Simulation summary

## Cr (110)/V-terminated 211 MAX-structured V2AlC (0001) interface
r²SCAN+rVV10 results
work of separation: 5.06 J/m2
work of adhesion (limited to the metal's work of cohesion): 5.06 J/m2
equilibrium contact angle: 52.0 °
vertical distance across the interface: 2.25 Å

## Pt (111)/cubic CuI (110) junction
r²SCAN+rVV10 results
remark: this method failed a lab check: work of separation
work of separation: 1.30 J/m2

## interface of Ge1−xSnx (x = 0.125) with Si1−xGex (x = 0.25) on Si0.5Ge0.5(001)
HSE06 + spin-orbit coupling results
conduction band offset ΔEc (positive if lower in Ge0.875Sn0.125): -0.346 eV
valence band offset ΔEv (positive if lower in Si0.75Ge0.25): 0.921 eV
computed Eg(Si0.75Ge0.25): 0.869 eV

## CaTiO3 (100)/rhombohedral LaAlO3 (10-14) junction
r²SCAN+rVV10 results
work of separation: 3.30 J/m2
minimum distance across the interface d_min: 1.91 Å
interface dipole barrier: -0.215 eV

## TiO2 (112) [I4_1/amd]/Bi2TeO6 (010) interface
r²SCAN+rVV10 with HSE06 band edges results
valence band offset ΔEv (positive if lower in Bi2TeO6): -0.290 eV
conduction band offset ΔEc (positive if lower in Bi2TeO6): 0.336 eV

## Fm-3m Ar(111) on P63/mmc WSe2(0001)
r²SCAN+rVV10 results
work of separation: 0.135 J/m2
minimum distance across the interface d_min: 3.81 Å
interface dipole barrier: -0.0732 eV

## LiF (100)/HoN (100) interface
r²SCAN+rVV10 with HSE06 band edges results
remark: 4f levels left out
valence band offset ΔEv (positive if lower in HoN): -6.23 eV
conduction band offset ΔEc (positive if lower in HoN): 4.79 eV

## CsRb2LuNb2O8 (P-3m1)
r²SCAN results
high-frequency dielectric constant ε∞ (r2SCAN): 3.14

## TiTa3V3Cr5 (Pm)
r²SCAN results
ΔHf: -0.05 eV atom⁻¹

## Bi2O2Se (103)/cubic CdS (110) junction
r²SCAN+rVV10 results
work of separation: 0.750 J/m2
minimum distance across the interface d_min: 2.24 Å
interface dipole barrier: -0.512 eV

## Y3Pa4C10 (I4/mmm)
the RPA on formation and cohesion (on r²SCAN's orbitals) results
formation energy E_f at the RPA level: -0.52 eV atom⁻¹

## YRh2 (110)/GaP (110) junction
r²SCAN+rVV10 results
remark: this method failed a lab check: work of separation
work of separation: 2.73 J/m2

## Hf6BTe2 (P-62m)
r²SCAN results
magnetization M: 0.00 μ_B/atom

## Li (110)/fluorite-structured CaF2 (110) interface
r²SCAN+rVV10 with HSE06 band edges results
electron injection barrier: 2.01 eV

## AlMo on an amorphous Al2O3 substrate
r²SCAN results
remark: a learned potential made the glass; this method failed a lab check: effective work function on HfO₂
effective work function of the metal on the dielectric: 3.71 eV

## P63mc ZnO(10-10) on 6H SiC(10-10), fit 3
r²SCAN+rVV10 results
minimum distance across the interface d_min: 1.68 Å
interface dipole barrier: -0.731 eV

## MgSiN2 (010)/Ca3BN3 (110) interface
r²SCAN+rVV10 with HSE06 band edges results
valence band offset ΔEv (positive if lower in Ca3BN3): -1.45 eV
conduction band offset ΔEc (positive if lower in Ca3BN3): 2.85 eV

## MgO2H2 (0001)/MgF2 (110) interface, fit 2
r²SCAN+rVV10 with HSE06 band edges results
valence band offset ΔEv (positive if lower in MgF2): 5.35 eV
conduction band offset ΔEc (positive if lower in MgF2): 2.26 eV

## W2ReC3 (P-6m2), partner: Ni(001)
r²SCAN results
work of adhesion at the interface with Ni(001) calculated with the r2SCAN functional: 4.12 J/m2

## NaF (100)/CaBr2 (010) interface
r²SCAN+rVV10 with HSE06 band edges results
valence band offset ΔEv (positive if lower in CaBr2): -3.10 eV
conduction band offset ΔEc (positive if lower in CaBr2): -0.149 eV

## P2/c MgWO4(110) on F-43m CdS(110)
r²SCAN+rVV10 with HSE06 band edges results
valence band offset ΔEv (positive if lower in CdS): -2.08 eV
conduction band offset ΔEc (positive if lower in CdS): 0.622 eV

## Ti3AlC2 (0001)/CaS (100) junction
r²SCAN+rVV10 results
remark: this method failed a lab check: work of separation
work of separation: 1.30 J/m2

## Ga2AsSb (110)/TiSi2 interface
r²SCAN results
interfacial energy: 1.29 J/m2

## Re on InGaAs2(110)
r²SCAN with HSE06 band edges results
remark: this method failed a lab check: a barrier's change between two contacts on one III–V crystal; this method failed a lab check: a barrier's change between two nitrides or other such compounds on Si or Ge
electron injection barrier: -0.304 eV
hole injection barrier: 0.823 eV